DFT results

Compound  Space group  System  Theory  Remark  γ<sub>surf</sub> [J m-2]
(0001)-oriented Zn<sub>3</sub>YMg<sub>3</sub> surface  P6<sub>3</sub>/m  4.5 Å thick film  PET-OMat-S (machine-learned potential)  -  0.78
(010)-oriented GaInTe<sub>3</sub> surface  Cc  12.8 Å thick film  DFT (r2SCAN)  -  0.28
Pt2CuIn4  R-3m  (10-11) surface, 7.4 Å film  hybrid DFT (HSE06)  doubtful: it includes the strain energy of another functional's geometry  0.77
(100)-oriented ordered Hg<sub>0.2</sub>Zn<sub>0.8</sub>Te surface  I-4m2  6.5 Å thick film  WC  doubtful: it includes the strain energy of another functional's geometry  0.38
BeP2  P41212  (001) surface, 4.2 Å film  PET-OMat-S (machine-learned potential)  -  0.72
(001)-oriented Sn<sub>4</sub>Co surface  I4<sub>1</sub>/acd  17.3 Å thick film  DFT (r2SCAN)  -  0.59
(100)-oriented ZnAgPS<sub>4</sub> surface  I-4  14.2 Å thick film  DFT (r2SCAN)  -  0.30
(110)-oriented NiIr<sub>4</sub>Y<sub>5</sub> surface  P4/mmm  7.1 Å thick film  HISS  doubtful: it includes the strain energy of another functional's geometry  1.57
(010)-oriented HgCd<sub>2</sub>SeTe<sub>2</sub> surface  Cmc2<sub>1</sub>  11.7 Å thick film  DFT (PBEsol)  -  0.21
(100)-oriented NiPd<sub>3</sub>Fe<sub>2</sub> surface  C2/m  11.8 Å thick film  hybrid DFT (HSE06)  doubtful: it includes the strain energy of another functional's geometry  1.68
(100)-oriented Co<sub>3</sub>Mn surface  I4/mmm  3.5 Å thick film  DFT (PBEsol)  -  2.92
Hf2TiSiC4  P3m1  (11-20) surface, 8.5 Å film  optB88-vdW  doubtful: it includes the strain energy of another functional's geometry  1.87
(0001)-oriented Mo<sub>3</sub>V<sub>2</sub>Nb<sub>4</sub> surface  P-3m1  16.3 Å thick film  r2SCAN+SOC  -  3.02
(100)-oriented Ag<sub>8</sub>Au surface  I4/mmm  8.6 Å thick film  PET-OMAD-S (machine-learned potential)  -  1.22
(110)-oriented Ag<sub>4</sub>Sc surface  I4/m  9.2 Å thick film  DFT (r2SCAN)  -  1.31
PtAu8Ag6  R-3  (10-11) surface, 11.7 Å film  EAM (force field)  -  1.02
HgGeS  P3m1  (11-20) surface, 5.3 Å film  PET-OMat-S (machine-learned potential)  -  0.22
(110)-oriented Ru<sub>2</sub>NbTi surface  P4/mmm  6.5 Å thick film  PET-OMAD-S (machine-learned potential)  -  2.38
(101)-oriented Nb<sub>5</sub>Se<sub>4</sub> surface  I4/m  6.4 Å thick film  MACE-MPA-0 (machine-learned potential)  -  1.24
(010)-oriented AlCdAgTe<sub>3</sub> surface  Cm  4.4 Å thick film  DFT (PBEsol)  -  0.26
(110)-oriented CuFe<sub>2</sub>Hf<sub>3</sub> surface  P4/mmm  8.7 Å thick film  hybrid DFT (HSE06)  doubtful: it includes the strain energy of another functional's geometry  2.29
(001)-oriented VLuO<sub>3</sub> perovskite surface  -  10.3 Å thick film  hybrid DFT (HSE06)  doubtful: it includes the strain energy of another functional's geometry  1.61
(001)-oriented Sn<sub>6</sub>Co<sub>4</sub>Mg surface  I-42m  4.7 Å thick film  DFT (PBEsol)  -  1.37
(100)-oriented MoW<sub>8</sub>Nb<sub>2</sub> surface  C2/m  15.6 Å thick film  DFT (PBEsol)  -  3.60
(11-20)-oriented PdBa<sub>2</sub>Se surface  R-3m  9.1 Å thick film  hybrid DFT (HSE06)  -  0.54
TiCoSn  Pnma  (100) surface, 12.4 Å film  HISS  doubtful: it includes the strain energy of another functional's geometry  1.75
(010)-oriented TaTiO<sub>4</sub> surface  P2/c  5.6 Å thick film  PBEsol+SOC  doubtful: it includes the strain energy of another functional's geometry  1.01
(010)-oriented Ga<sub>2</sub>BP<sub>3</sub> surface  Cm  16.3 Å thick film  DFT (PBEsol)  -  0.93
TiVC  I-4m2  (100) surface, 8.2 Å film  r2SCAN+rVV10  -  2.38
(100)-oriented CrV<sub>5</sub> surface  Cmmm  6.2 Å thick film  PET-OMat-S (machine-learned potential)  -  2.56
(110)-oriented HgCu<sub>2</sub>SiS<sub>2</sub>Se<sub>2</sub> surface  Fmm2  13.9 Å thick film  rMS-RPBEl  doubtful: it includes the strain energy of another functional's geometry  0.30
OsAl2  I4/mmm  (001) surface, 16.6 Å film  WC  doubtful: it includes the strain energy of another functional's geometry  2.09